DFT-r2SCAN gives B1 Ca3 O3 Sb1 (space group P6_3/mmc) a B0 of 67 GPa.
r2SCAN+rVV10 shifted to the HSE06 gap predicts that Cs1 Cu1 Hf1 S1 Se2 (space group Cmcm) has a long-wavelength refractive index of 2.68, an ε∞ of 7.20, a real part of the complex refractive index at 589 nm of 2.97, a double refraction at long wavelengths of 0.412, a Δn at 589 nm of 0.546 and a photon energy hν at the 1 per micron onset of direct absorption of 1.38 eV.
DFT-r2SCAN gives B10 Fe1 Th2 (space group Pbam) a worst-axis resistivity scaling figure of merit ρ0 × λ of 28.0 ×10⁻¹⁶ Ω m².
DFT-r2SCAN predicts that Ge2 Nb2 Ta1 (space group P4/mbm) has a density of states at the Fermi level with spin-orbit coupling of 0.55 per eV per atom.